Simulation summary

rSCAN predicts that a Ru atom occupying an As lattice site in InAsS₄ (I-4) (1 out of 5) (remark: doubtful: it includes the strain energy of another functional's geometry) has a ΔE_sub of 0.58 eV. rev-vdW-DF2 gives a Bi atom occupying a Se lattice site in Mg₂SeTe (R3m) (1 out of 16) (remark: doubtful: it includes the strain energy of another functional's geometry) a ΔE_sub of 3.27 eV.